When tetrakis(dimethylamido)hafnium adsorbed on a full inhibitor layer of butanethiol (bound by BuSH + OH* → C4H9S* + H2O; 2.7 per nm²), less one molecule per cell, on amorphous TiO2 with 4.1 OH per nm² (1.46 nm² cell) is calculated with transition-state theory on r2SCAN+rVV10 (remark: not checked against measurements; one patch of a glass that a learned potential made; with estimated vibrations), the E_a(molecular desorption, 250 °C) in the Arrhenius rate law is 1.85 eV, the log10 of the pre-exponential for desorption of the adsorbed molecule without reaction, in s⁻¹, at 250 °C is 23.0, the log10 of the first-order rate constant for molecular desorption in s⁻¹ at 150 °C is 0.9, the log10 of the first-order rate constant for molecular desorption in s⁻¹ at 250 °C is 5.1 and the log10 of the first-order rate constant for molecular desorption in s⁻¹ at 350 °C is 8.0.
We ran transition-state theory on optB88-vdW//r2SCAN+rVV10 on bis(ethylcyclopentadienyl)ruthenium adsorbed on a full inhibitor layer of bis(dimethylamino)dimethylsilane (bound by SiMe2(NMe2)2 + 2 H* → SiC4H13N* + C2H7N; 2.0 per nm²) on amorphous WO3 surface bearing 4.1 OH groups per square nanometer, a model of the native oxide on W metal (slab cell with a surface area of 1.46 nm²) (remark: not checked against measurements; one patch of a glass that a learned potential made; with estimated vibrations) and found that its E_a(molecular desorption, 250 °C) in the Arrhenius rate law is 0.93 eV, its log10 of the first-order rate constant for molecular desorption in s⁻¹ at 150 °C is 7.1, its log10 of the first-order rate constant for molecular desorption in s⁻¹ at 250 °C is 9.3 and its log10 of the first-order rate constant for molecular desorption in s⁻¹ at 350 °C is 10.7.
When trichloro(cyclopentadienyl)hafnium adsorbed on a full inhibitor layer of aniline (bound by aniline → C6H6N* + ½ H2; 1.9 per nm²) on bare Ru(0001) surface (slab cell with a surface area of 1.57 nm²) is calculated with transition-state theory on rev-vdW-DF2//r2SCAN+rVV10 (remark: not checked against measurements; with estimated vibrations), the E_a(molecular desorption, 250 °C) in the Arrhenius rate law is 2.11 eV, the log10 of the first-order rate constant for molecular desorption in s⁻¹ at 150 °C is -6.0, the log10 of the first-order rate constant for molecular desorption in s⁻¹ at 250 °C is -1.2 and the log10 of the first-order rate constant for molecular desorption in s⁻¹ at 350 °C is 2.0.
We ran transition-state theory on rev-vdW-DF2//r2SCAN+rVV10 on Mo(C6H6)2 adsorbed on a full inhibitor layer of aniline (bound by aniline → C6H6N* + ½ H2; 2.6 per nm²), less one molecule per cell, on bare Mo(110) surface (slab cell with a surface area of 1.54 nm²) (remark: not checked against measurements; a structure isn't fully relaxed; with estimated vibrations) and found that its E_a(molecular desorption, 250 °C) in the Arrhenius rate law is 1.49 eV, its log10 of the first-order rate constant for molecular desorption in s⁻¹ at 150 °C is -0.1, its log10 of the first-order rate constant for molecular desorption in s⁻¹ at 250 °C is 3.4 and its log10 of the first-order rate constant for molecular desorption in s⁻¹ at 350 °C is 5.7.
When HfCl4 adsorbed on a full inhibitor layer of ethanethiol (bound by EtSH → C2H5S* + ½ H2; 6.1 per nm²), less one molecule per cell, on bare W(110) surface (slab cell with a surface area of 1.48 nm²) is calculated with transition-state theory on r2SCAN+rVV10 (remark: not checked against measurements; it binds more strongly between the inhibitors; rates may be too high at low temperature; with estimated vibrations), the E_a(molecular desorption, 250 °C) in the Arrhenius rate law is 0.43 eV, the log10 of the pre-exponential for desorption of the adsorbed molecule without reaction, in s⁻¹, at 250 °C is 16.5, the log10 of the first-order rate constant for molecular desorption in s⁻¹ at 150 °C is 11.4, the log10 of the first-order rate constant for molecular desorption in s⁻¹ at 250 °C is 12.4 and the log10 of the first-order rate constant for molecular desorption in s⁻¹ at 350 °C is 13.0.
When diethyl disulfide adsorbed on amorphous SiO2 surface with an OH density of 4.1 nm⁻² (slab cell with a surface area of 1.45 nm²) is calculated with transition-state theory on HSE06-D3(BJ)//r2SCAN+rVV10 (remark: not checked against measurements; one patch of a glass that a learned potential made; the slab has a lower form), the E_a(molecular desorption, 250 °C) in the Arrhenius rate law is 1.08 eV, the log10 of the first-order rate constant for molecular desorption in s⁻¹ at 150 °C is 4.1, the log10 of the first-order rate constant for molecular desorption in s⁻¹ at 250 °C is 6.6, the log10 of the first-order rate constant for molecular desorption in s⁻¹ at 350 °C is 8.2 and the log10 of the first-order rate constant for molecular desorption in s⁻¹ at 450 °C is 9.4.
We ran transition-state theory on r2SCAN+rVV10 on bis(ethylcyclopentadienyl)ruthenium adsorbed on a full inhibitor layer of butanoic acid (bound by nPrCOOH + NH2* → C4H7O2* + NH3; 4.3 per nm²) on amorphous Si3N4 with 4.3 NH2 and 4.3 NH per nm² (1.16 nm² cell) (remark: not checked against measurements; one patch of a glass that a learned potential made; the slab has a lower form; with estimated vibrations) and found that its E_a(molecular desorption, 250 °C) in the Arrhenius rate law is 0.73 eV, its log10 of the pre-exponential for desorption of the adsorbed molecule without reaction, in s⁻¹, at 250 °C is 18.2, its log10 of the first-order rate constant for molecular desorption in s⁻¹ at 150 °C is 9.5, its log10 of the first-order rate constant for molecular desorption in s⁻¹ at 250 °C is 11.2 and its log10 of the first-order rate constant for molecular desorption in s⁻¹ at 350 °C is 12.3.
When MoO2Cl2 adsorbed on a full inhibitor layer of acetylacetone (enol) (bound by Hacac + OH* → C5H7O2* + H2O; 3.0 per nm²) on hydroxylated (-111) surface of monoclinic ZrO2, with 4.5 bridging OH groups per nm² (slab cell with a surface area of 1.33 nm²) is calculated with transition-state theory on r2SCAN+rVV10 (remark: not checked against measurements; with estimated vibrations), the E_a(molecular desorption, 400 °C) in the Arrhenius rate law is 0.86 eV, the log10 of the pre-exponential for desorption of the adsorbed molecule without reaction, in s⁻¹, at 400 °C is 18.6, the log10 of the first-order rate constant for molecular desorption in s⁻¹ at 250 °C is 10.3 and the log10 of the first-order rate constant for molecular desorption in s⁻¹ at 400 °C is 12.2.
We ran transition-state theory on rev-vdW-DF2//r2SCAN+rVV10 on (dimethylamino)dimethyl(3,3,3-trifluoropropyl)silane adsorbed on bare Cu(111) surface (slab cell with a surface area of 0.88 nm²) (remark: this method missed its lab check on desorption; crowded by its periodic images) and found that its E_a(molecular desorption, 250 °C) in the Arrhenius rate law is 0.71 eV, its log10 of the first-order rate constant for molecular desorption in s⁻¹ at 150 °C is 10.7 and its log10 of the first-order rate constant for molecular desorption in s⁻¹ at 250 °C is 12.4.
We ran transition-state theory on r2SCAN+rVV10 on bis(cyclopentadienyl)cobalt adsorbed on amorphous Al2O3 surface with an OH density of 7.2 nm⁻² (slab cell with a surface area of 1.11 nm²) (remark: not checked against measurements; one patch of a glass that a learned potential made; the slab has a lower form) and found that its E_a(molecular desorption, 250 °C) in the Arrhenius rate law is 0.76 eV, its log10 of the pre-exponential for desorption of the adsorbed molecule without reaction, in s⁻¹, at 250 °C is 16.9, its log10 of the first-order rate constant for molecular desorption in s⁻¹ at 150 °C is 7.9, its log10 of the first-order rate constant for molecular desorption in s⁻¹ at 250 °C is 9.6, its log10 of the first-order rate constant for molecular desorption in s⁻¹ at 350 °C is 10.8 and its log10 of the first-order rate constant for molecular desorption in s⁻¹ at 450 °C is 11.6.
We ran transition-state theory on optB88-vdW//r2SCAN+rVV10 on tetrakis(dimethylamido)hafnium adsorbed on a full inhibitor layer of benzenethiol (bound by PhSH + OH* → C6H5S* + H2O; 4.2 per nm²), less one molecule per cell, on amorphous HfO2 surface with an OH density of 6.7 nm⁻² (slab cell with a surface area of 1.19 nm²) (remark: not checked against measurements; one patch of a glass that a learned potential made; with estimated vibrations) and found that its E_a(molecular desorption, 250 °C) in the Arrhenius rate law is 1.04 eV, its log10 of the first-order rate constant for molecular desorption in s⁻¹ at 150 °C is 6.7, its log10 of the first-order rate constant for molecular desorption in s⁻¹ at 250 °C is 9.1 and its log10 of the first-order rate constant for molecular desorption in s⁻¹ at 350 °C is 10.6.
When RuO4 adsorbed on a full inhibitor layer of benzotriazole (bound by benzotriazole → C6H4N3* + ½ H2; 5.0 per nm²) on clean TiN(100) (slab cell with a surface area of 1.78 nm²) is calculated with transition-state theory on optB88-vdW//r2SCAN+rVV10 (remark: not checked against measurements; it binds more strongly between the inhibitors; the adsorbed precursor is ionized, so this holds only at about one per cell; with estimated vibrations), the E_a(molecular desorption, 250 °C) in the Arrhenius rate law is 0.71 eV, the log10 of the first-order rate constant for molecular desorption in s⁻¹ at 150 °C is 7.0, the log10 of the first-order rate constant for molecular desorption in s⁻¹ at 250 °C is 8.6 and the log10 of the first-order rate constant for molecular desorption in s⁻¹ at 350 °C is 9.7.